Simulation summary

| crystal | space group | theory | average unscreened plasma frequency [eV] |
|---|---|---|---|
| Al$_{9}$Co$_{2}$Rb | P6/mmm | r2SCAN, from the Fermi surface | 3.43 |
| GaCo$_{2}$Hf$_{2}$ | P4/mbm | r2SCAN, from the Fermi surface | 2.90 |
| B2 BeCu | - | r2SCAN, from the Fermi surface | 9.73 |
| Fe3Ir13 | Amm2 | r2SCAN, from the Fermi surface | 3.24 |
| WScSi | P$\bar{6}$2m | r2SCAN, from the Fermi surface | 2.51 |